triclinic SnGe3STe2Se (P1, #1) was studied in DFT-PBEsol (remark: doubtful: the cell and its end members may not have kept one structure), where its SnGe3STe3–SnGe3SSe3 mixing energy (Pm endmembers as reference) equals -2.920 meV/atom.